{"compound": "Mo(110)-(2×1)-O (θ = 1/2, 3-fold hollow sites)", "system": "surface Mo atom (bonded to O and 10 Mo, and to F of the adsorbate; 1.1 Å below the adsorbate-free surface's top heavy atom; one of 4 alike) beside reacted MoF6 (split into F4Mo (on Mo and O) and 2 × F (on Mo)), coverage 0.89 per nm²", "method": "r²SCAN on r²SCAN+rVV10 geometries", "remark": "other products may be lower", "Bader effective charge of molybdenum in the ground state [e]": 0.57, "atoms-in-molecules (AIM) charge on Mo with the core vacancy present and its charge counted [e]": 0.13, "max–min spread in initial-state Mo 3d5/2 chemical shifts among like atoms [eV]": 0.16}